Computed values

Calculations on CdAg3 in P63/mmc (-1.5% biaxial strain in the (0001) plane) with MVS yield a calculated VBM–CBM gap of 0.00 eV.
With PBEsol, we obtain for tetragonal NaVCoP₂ in I-4m2, no. 119 a net magnetic moment μ of 0.20 μB per atom.